First-principles data

CaPt2In intermetallic (P6_3/mmc) | r2SCAN | lattice constant a: 4.566 Å | lattice constant c: 9.003 Å
Hf3TaN4 (Pmm2) | r2SCAN | lattice constant a: 3.090 Å | lattice constant b: 5.466 Å | lattice constant c: 5.362 Å
Mg3TiNi4 (P4/mmm), Ag substituting for Ni (9-fold site), 1 in 16 | r2SCAN | lattice constant a: 3.004 Å | lattice constant c: 12.44 Å | mean distance from the doped site to its 9 nearest neighbours: 2.745 Å | change in volume per atom: 1.878 %
Ge1 H3 K1 (P2_1/m) | HSE06 | lattice constant a: 4.826 Å | lattice constant b: 5.452 Å | lattice constant c: 6.997 Å | density: 2.200 g/cm³ | mean distance to the nearest neighbour: 1.859 Å | β of the conventional cell: 109.7 °